According to r2SCAN+U, CaMo<sub>2</sub>O<sub>4</sub> (#227) (remark: without scattering by spins) has a lattice thermal conductivity along the a axis at 300 K from the Boltzmann transport equation with r2SCAN+U of 13.79 W m⁻¹ K⁻¹, a r2SCAN+U phonon thermal conductivity in the b direction at 300 K from the Boltzmann transport equation of 13.79 W m⁻¹ K⁻¹, a lattice thermal conductivity along the c axis at 300 K (BTE, r2SCAN+U) of 13.79 W m⁻¹ K⁻¹, a lattice thermal conductivity along the most conductive direction at 300 K (BTE, r2SCAN+U) of 13.79 W m⁻¹ K⁻¹ and a r2SCAN+U BTE mean phonon thermal conductivity at 300 K neglecting phonon-isotope scattering of 14.24 W m⁻¹ K⁻¹.
According to r2SCAN+U, Cu<sub>2</sub>O<sub>2</sub>Pb (#15) has a lattice thermal conductivity along the a axis at 300 K from the Boltzmann transport equation with r2SCAN+U of 3.10 W m⁻¹ K⁻¹, a r2SCAN+U phonon thermal conductivity in the b direction at 300 K from the Boltzmann transport equation of 2.39 W m⁻¹ K⁻¹, a lattice thermal conductivity along the c axis at 300 K (BTE, r2SCAN+U) of 3.06 W m⁻¹ K⁻¹, a lattice thermal conductivity along the most conductive direction at 300 K (BTE, r2SCAN+U) of 3.21 W m⁻¹ K⁻¹, a thermal-conductivity-weighted median phonon mean free path Λ<sub>50</sub> at 300 K (Boltzmann transport, r2SCAN with Hubbard U) of 20.2 nm and a r2SCAN+U BTE mean phonon thermal conductivity at 300 K neglecting phonon-isotope scattering of 2.68 W m⁻¹ K⁻¹.
At the r2SCAN+U level, Li<sub>5</sub>Ni<sub>2</sub>O<sub>12</sub>P<sub>3</sub> (#2) (remark: without scattering by spins) shows a lattice thermal conductivity along the a axis at 300 K from the Boltzmann transport equation with r2SCAN+U of 1.69 W m⁻¹ K⁻¹, a r2SCAN+U phonon thermal conductivity in the b direction at 300 K from the Boltzmann transport equation of 1.76 W m⁻¹ K⁻¹, a lattice thermal conductivity along the c axis at 300 K (BTE, r2SCAN+U) of 1.96 W m⁻¹ K⁻¹, a lattice thermal conductivity along the most conductive direction at 300 K (BTE, r2SCAN+U) of 1.98 W m⁻¹ K⁻¹ and a r2SCAN+U BTE mean phonon thermal conductivity at 300 K neglecting phonon-isotope scattering of 1.74 W m⁻¹ K⁻¹.
According to r2SCAN+U, MnZr2O6 (C2/m) (remark: without scattering by spins) has a lattice thermal conductivity along the a axis at 300 K from the Boltzmann transport equation with r2SCAN+U of 15.54 W m⁻¹ K⁻¹, a r2SCAN+U phonon thermal conductivity in the b direction at 300 K from the Boltzmann transport equation of 16.74 W m⁻¹ K⁻¹, a lattice thermal conductivity along the c axis at 300 K (BTE, r2SCAN+U) of 12.96 W m⁻¹ K⁻¹, a lattice thermal conductivity along the most conductive direction at 300 K (BTE, r2SCAN+U) of 16.74 W m⁻¹ K⁻¹ and a r2SCAN+U BTE mean phonon thermal conductivity at 300 K neglecting phonon-isotope scattering of 14.94 W m⁻¹ K⁻¹.
At the r2SCAN+U level, Co<sub>3</sub>Fe<sub>8</sub>O<sub>16</sub>Zn (#115) (remark: without scattering by spins) shows a lattice thermal conductivity along the a axis at 300 K from the Boltzmann transport equation with r2SCAN+U of 20.35 W m⁻¹ K⁻¹, a r2SCAN+U phonon thermal conductivity in the b direction at 300 K from the Boltzmann transport equation of 20.35 W m⁻¹ K⁻¹, a lattice thermal conductivity along the c axis at 300 K (BTE, r2SCAN+U) of 21.62 W m⁻¹ K⁻¹, a lattice thermal conductivity along the most conductive direction at 300 K (BTE, r2SCAN+U) of 21.62 W m⁻¹ K⁻¹ and a r2SCAN+U BTE mean phonon thermal conductivity at 300 K neglecting phonon-isotope scattering of 20.91 W m⁻¹ K⁻¹.
At the r2SCAN+U level, N<sub>4</sub>SnSr<sub>4</sub> (#2) shows a lattice thermal conductivity along the a axis at 300 K from the Boltzmann transport equation with r2SCAN+U of 3.02 W m⁻¹ K⁻¹, a r2SCAN+U phonon thermal conductivity in the b direction at 300 K from the Boltzmann transport equation of 2.54 W m⁻¹ K⁻¹, a lattice thermal conductivity along the c axis at 300 K (BTE, r2SCAN+U) of 2.46 W m⁻¹ K⁻¹, a lattice thermal conductivity along the most conductive direction at 300 K (BTE, r2SCAN+U) of 3.20 W m⁻¹ K⁻¹, a thermal-conductivity-weighted median phonon mean free path Λ<sub>50</sub> at 300 K (Boltzmann transport, r2SCAN with Hubbard U) of 30.5 nm and a r2SCAN+U BTE mean phonon thermal conductivity at 300 K neglecting phonon-isotope scattering of 2.74 W m⁻¹ K⁻¹.
According to r2SCAN+U, alpha-FeNaO<sub>2</sub> (#166) (remark: without scattering by spins) has a lattice thermal conductivity along the a axis at 300 K from the Boltzmann transport equation with r2SCAN+U of 13.79 W m⁻¹ K⁻¹, a r2SCAN+U phonon thermal conductivity in the b direction at 300 K from the Boltzmann transport equation of 13.79 W m⁻¹ K⁻¹, a lattice thermal conductivity along the c axis at 300 K (BTE, r2SCAN+U) of 7.44 W m⁻¹ K⁻¹, a lattice thermal conductivity along the most conductive direction at 300 K (BTE, r2SCAN+U) of 13.79 W m⁻¹ K⁻¹ and a r2SCAN+U BTE mean phonon thermal conductivity at 300 K neglecting phonon-isotope scattering of 11.70 W m⁻¹ K⁻¹.
At the r2SCAN+U level, C<sub>2</sub>CrLiO<sub>6</sub> (#148) (remark: without scattering by spins) shows a lattice thermal conductivity along the a axis at 300 K from the Boltzmann transport equation with r2SCAN+U of 13.27 W m⁻¹ K⁻¹, a r2SCAN+U phonon thermal conductivity in the b direction at 300 K from the Boltzmann transport equation of 13.27 W m⁻¹ K⁻¹, a lattice thermal conductivity along the c axis at 300 K (BTE, r2SCAN+U) of 4.11 W m⁻¹ K⁻¹, a lattice thermal conductivity along the most conductive direction at 300 K (BTE, r2SCAN+U) of 13.27 W m⁻¹ K⁻¹ and a r2SCAN+U BTE mean phonon thermal conductivity at 300 K neglecting phonon-isotope scattering of 10.29 W m⁻¹ K⁻¹.
At the r2SCAN+U level, pyrochlore F<sub>3</sub>Fe (remark: without scattering by spins) shows a lattice thermal conductivity along the a axis at 300 K from the Boltzmann transport equation with r2SCAN+U of 5.02 W m⁻¹ K⁻¹, a r2SCAN+U phonon thermal conductivity in the b direction at 300 K from the Boltzmann transport equation of 5.02 W m⁻¹ K⁻¹, a lattice thermal conductivity along the c axis at 300 K (BTE, r2SCAN+U) of 5.02 W m⁻¹ K⁻¹, a lattice thermal conductivity along the most conductive direction at 300 K (BTE, r2SCAN+U) of 5.02 W m⁻¹ K⁻¹ and a r2SCAN+U BTE mean phonon thermal conductivity at 300 K neglecting phonon-isotope scattering of 5.02 W m⁻¹ K⁻¹.
According to r2SCAN+U, CuF<sub>7</sub>RaZn (#14) (remark: without scattering by spins) has a lattice thermal conductivity along the a axis at 300 K from the Boltzmann transport equation with r2SCAN+U of 1.76 W m⁻¹ K⁻¹, a r2SCAN+U phonon thermal conductivity in the b direction at 300 K from the Boltzmann transport equation of 1.79 W m⁻¹ K⁻¹, a lattice thermal conductivity along the c axis at 300 K (BTE, r2SCAN+U) of 1.96 W m⁻¹ K⁻¹, a lattice thermal conductivity along the most conductive direction at 300 K (BTE, r2SCAN+U) of 1.98 W m⁻¹ K⁻¹ and a r2SCAN+U BTE mean phonon thermal conductivity at 300 K neglecting phonon-isotope scattering of 1.84 W m⁻¹ K⁻¹.
At the r2SCAN+U level, Ag<sub>2</sub>BaO<sub>4</sub> (#88) shows a lattice thermal conductivity along the a axis at 300 K from the Boltzmann transport equation with r2SCAN+U of 9.47 W m⁻¹ K⁻¹, a r2SCAN+U phonon thermal conductivity in the b direction at 300 K from the Boltzmann transport equation of 9.47 W m⁻¹ K⁻¹, a lattice thermal conductivity along the c axis at 300 K (BTE, r2SCAN+U) of 10.09 W m⁻¹ K⁻¹, a lattice thermal conductivity along the most conductive direction at 300 K (BTE, r2SCAN+U) of 10.09 W m⁻¹ K⁻¹, a thermal-conductivity-weighted median phonon mean free path Λ<sub>50</sub> at 300 K (Boltzmann transport, r2SCAN with Hubbard U) of 72.1 nm and a r2SCAN+U BTE mean phonon thermal conductivity at 300 K neglecting phonon-isotope scattering of 9.73 W m⁻¹ K⁻¹.
According to r2SCAN+U+rVV10, Cl<sub>6</sub>HfMn (#163) (remark: without scattering by spins) has a lattice thermal conductivity along the a axis at 300 K from the Boltzmann transport equation with r2SCAN+U of 1.76 W m⁻¹ K⁻¹, a r2SCAN+U phonon thermal conductivity in the b direction at 300 K from the Boltzmann transport equation of 1.76 W m⁻¹ K⁻¹, a lattice thermal conductivity along the c axis at 300 K (BTE, r2SCAN+U) of 0.59 W m⁻¹ K⁻¹, a r2SCAN+U BTE mean phonon thermal conductivity at 300 K neglecting phonon-isotope scattering of 1.38 W m⁻¹ K⁻¹ and a highest directional κ<sub>L</sub> at 300 K (vdW-corrected r²SCAN+U) of 1.8 W m⁻¹ K⁻¹.
According to r2SCAN+U, Hg<sub>2</sub>O<sub>8</sub>W<sub>3</sub> (#186) has a lattice thermal conductivity along the a axis at 300 K from the Boltzmann transport equation with r2SCAN+U of 2.28 W m⁻¹ K⁻¹, a r2SCAN+U phonon thermal conductivity in the b direction at 300 K from the Boltzmann transport equation of 2.28 W m⁻¹ K⁻¹, a lattice thermal conductivity along the c axis at 300 K (BTE, r2SCAN+U) of 1.77 W m⁻¹ K⁻¹, a lattice thermal conductivity along the most conductive direction at 300 K (BTE, r2SCAN+U) of 2.28 W m⁻¹ K⁻¹, a thermal-conductivity-weighted median phonon mean free path Λ<sub>50</sub> at 300 K (Boltzmann transport, r2SCAN with Hubbard U) of 18.2 nm and a r2SCAN+U BTE mean phonon thermal conductivity at 300 K neglecting phonon-isotope scattering of 2.12 W m⁻¹ K⁻¹.
At the r2SCAN+U level, CoLi<sub>2</sub>O<sub>2</sub> (#164) (remark: without scattering by spins) shows a lattice thermal conductivity along the a axis at 300 K from the Boltzmann transport equation with r2SCAN+U of 11.43 W m⁻¹ K⁻¹, a r2SCAN+U phonon thermal conductivity in the b direction at 300 K from the Boltzmann transport equation of 11.43 W m⁻¹ K⁻¹, a lattice thermal conductivity along the c axis at 300 K (BTE, r2SCAN+U) of 10.02 W m⁻¹ K⁻¹, a lattice thermal conductivity along the most conductive direction at 300 K (BTE, r2SCAN+U) of 11.43 W m⁻¹ K⁻¹ and a r2SCAN+U BTE mean phonon thermal conductivity at 300 K neglecting phonon-isotope scattering of 11.05 W m⁻¹ K⁻¹.
According to r2SCAN+U, Mn<sub>3</sub>O<sub>6</sub>W (#148) (remark: without scattering by spins) has a lattice thermal conductivity along the a axis at 300 K from the Boltzmann transport equation with r2SCAN+U of 2.11 W m⁻¹ K⁻¹, a r2SCAN+U phonon thermal conductivity in the b direction at 300 K from the Boltzmann transport equation of 2.11 W m⁻¹ K⁻¹, a lattice thermal conductivity along the c axis at 300 K (BTE, r2SCAN+U) of 1.82 W m⁻¹ K⁻¹, a lattice thermal conductivity along the most conductive direction at 300 K (BTE, r2SCAN+U) of 2.11 W m⁻¹ K⁻¹ and a r2SCAN+U BTE mean phonon thermal conductivity at 300 K neglecting phonon-isotope scattering of 2.01 W m⁻¹ K⁻¹.
At the r2SCAN+U level, CoF<sub>6</sub>Zn (#148) (remark: without scattering by spins) shows a lattice thermal conductivity along the a axis at 300 K from the Boltzmann transport equation with r2SCAN+U of 5.05 W m⁻¹ K⁻¹, a r2SCAN+U phonon thermal conductivity in the b direction at 300 K from the Boltzmann transport equation of 5.05 W m⁻¹ K⁻¹, a lattice thermal conductivity along the c axis at 300 K (BTE, r2SCAN+U) of 6.72 W m⁻¹ K⁻¹, a lattice thermal conductivity along the most conductive direction at 300 K (BTE, r2SCAN+U) of 6.72 W m⁻¹ K⁻¹ and a r2SCAN+U BTE mean phonon thermal conductivity at 300 K neglecting phonon-isotope scattering of 5.63 W m⁻¹ K⁻¹.
According to r2SCAN+U, CuF<sub>2</sub>O<sub>3</sub>W (#11) (remark: without scattering by spins) has a lattice thermal conductivity along the a axis at 300 K from the Boltzmann transport equation with r2SCAN+U of 3.82 W m⁻¹ K⁻¹, a r2SCAN+U phonon thermal conductivity in the b direction at 300 K from the Boltzmann transport equation of 2.23 W m⁻¹ K⁻¹, a lattice thermal conductivity along the c axis at 300 K (BTE, r2SCAN+U) of 3.85 W m⁻¹ K⁻¹, a lattice thermal conductivity along the most conductive direction at 300 K (BTE, r2SCAN+U) of 4.45 W m⁻¹ K⁻¹ and a r2SCAN+U BTE mean phonon thermal conductivity at 300 K neglecting phonon-isotope scattering of 3.15 W m⁻¹ K⁻¹.
According to r2SCAN+U, NiCrO<sub>4</sub>·H<sub>2</sub>O (#15) (remark: without scattering by spins) has a lattice thermal conductivity along the a axis at 300 K from the Boltzmann transport equation with r2SCAN+U of 4.08 W m⁻¹ K⁻¹, a r2SCAN+U phonon thermal conductivity in the b direction at 300 K from the Boltzmann transport equation of 4.06 W m⁻¹ K⁻¹, a lattice thermal conductivity along the c axis at 300 K (BTE, r2SCAN+U) of 2.98 W m⁻¹ K⁻¹, a lattice thermal conductivity along the most conductive direction at 300 K (BTE, r2SCAN+U) of 4.20 W m⁻¹ K⁻¹ and a r2SCAN+U BTE mean phonon thermal conductivity at 300 K neglecting phonon-isotope scattering of 3.75 W m⁻¹ K⁻¹.
At the r2SCAN+U level, Ba<sub>2</sub>CoF<sub>14</sub>MgV<sub>2</sub> (#15) (remark: without scattering by spins) shows a lattice thermal conductivity along the a axis at 300 K from the Boltzmann transport equation with r2SCAN+U of 0.79 W m⁻¹ K⁻¹, a r2SCAN+U phonon thermal conductivity in the b direction at 300 K from the Boltzmann transport equation of 1.19 W m⁻¹ K⁻¹, a lattice thermal conductivity along the c axis at 300 K (BTE, r2SCAN+U) of 1.24 W m⁻¹ K⁻¹, a lattice thermal conductivity along the most conductive direction at 300 K (BTE, r2SCAN+U) of 1.25 W m⁻¹ K⁻¹ and a r2SCAN+U BTE mean phonon thermal conductivity at 300 K neglecting phonon-isotope scattering of 1.07 W m⁻¹ K⁻¹.
At the r2SCAN+U level, Ba<sub>4</sub>Cu<sub>2</sub>O<sub>7</sub> (#14) shows a lattice thermal conductivity along the a axis at 300 K from the Boltzmann transport equation with r2SCAN+U of 3.91 W m⁻¹ K⁻¹, a r2SCAN+U phonon thermal conductivity in the b direction at 300 K from the Boltzmann transport equation of 3.82 W m⁻¹ K⁻¹, a lattice thermal conductivity along the c axis at 300 K (BTE, r2SCAN+U) of 3.88 W m⁻¹ K⁻¹, a lattice thermal conductivity along the most conductive direction at 300 K (BTE, r2SCAN+U) of 3.94 W m⁻¹ K⁻¹, a thermal-conductivity-weighted median phonon mean free path Λ<sub>50</sub> at 300 K (Boltzmann transport, r2SCAN with Hubbard U) of 54.8 nm and a r2SCAN+U BTE mean phonon thermal conductivity at 300 K neglecting phonon-isotope scattering of 3.89 W m⁻¹ K⁻¹.
At the r2SCAN+U level, CeMnO<sub>6</sub>Te (#163) (remark: without scattering by spins) shows a lattice thermal conductivity along the a axis at 300 K from the Boltzmann transport equation with r2SCAN+U of 5.29 W m⁻¹ K⁻¹, a r2SCAN+U phonon thermal conductivity in the b direction at 300 K from the Boltzmann transport equation of 5.29 W m⁻¹ K⁻¹, a lattice thermal conductivity along the c axis at 300 K (BTE, r2SCAN+U) of 5.24 W m⁻¹ K⁻¹, a lattice thermal conductivity along the most conductive direction at 300 K (BTE, r2SCAN+U) of 5.29 W m⁻¹ K⁻¹ and a r2SCAN+U BTE mean phonon thermal conductivity at 300 K neglecting phonon-isotope scattering of 5.29 W m⁻¹ K⁻¹.
According to r2SCAN+U, Sr2CuTeO6 (I4/m) (remark: without scattering by spins) has a lattice thermal conductivity along the a axis at 300 K from the Boltzmann transport equation with r2SCAN+U of 3.07 W m⁻¹ K⁻¹, a r2SCAN+U phonon thermal conductivity in the b direction at 300 K from the Boltzmann transport equation of 3.07 W m⁻¹ K⁻¹, a lattice thermal conductivity along the c axis at 300 K (BTE, r2SCAN+U) of 2.41 W m⁻¹ K⁻¹, a lattice thermal conductivity along the most conductive direction at 300 K (BTE, r2SCAN+U) of 3.07 W m⁻¹ K⁻¹ and a r2SCAN+U BTE mean phonon thermal conductivity at 300 K neglecting phonon-isotope scattering of 2.86 W m⁻¹ K⁻¹.
According to r2SCAN+U, FePO4·H2O (C2/c) (remark: without scattering by spins) has a lattice thermal conductivity along the a axis at 300 K from the Boltzmann transport equation with r2SCAN+U of 6.56 W m⁻¹ K⁻¹, a r2SCAN+U phonon thermal conductivity in the b direction at 300 K from the Boltzmann transport equation of 6.40 W m⁻¹ K⁻¹, a lattice thermal conductivity along the c axis at 300 K (BTE, r2SCAN+U) of 5.48 W m⁻¹ K⁻¹, a lattice thermal conductivity along the most conductive direction at 300 K (BTE, r2SCAN+U) of 6.87 W m⁻¹ K⁻¹ and a r2SCAN+U BTE mean phonon thermal conductivity at 300 K neglecting phonon-isotope scattering of 5.82 W m⁻¹ K⁻¹.
According to r2SCAN+U, LaMoO3 (Pnma) (remark: without scattering by spins) has a lattice thermal conductivity along the a axis at 300 K from the Boltzmann transport equation with r2SCAN+U of 5.28 W m⁻¹ K⁻¹, a r2SCAN+U phonon thermal conductivity in the b direction at 300 K from the Boltzmann transport equation of 4.98 W m⁻¹ K⁻¹, a lattice thermal conductivity along the c axis at 300 K (BTE, r2SCAN+U) of 5.35 W m⁻¹ K⁻¹, a lattice thermal conductivity along the most conductive direction at 300 K (BTE, r2SCAN+U) of 5.35 W m⁻¹ K⁻¹ and a r2SCAN+U BTE mean phonon thermal conductivity at 300 K neglecting phonon-isotope scattering of 5.25 W m⁻¹ K⁻¹.